Calculated properties

TiPtS4 [P2/m], on the lattice of ZrPtS4 by LDA (remark: doubtful: the gap is so narrow that the bands may be crossed or inverted) → calculated band gap 0.14 eV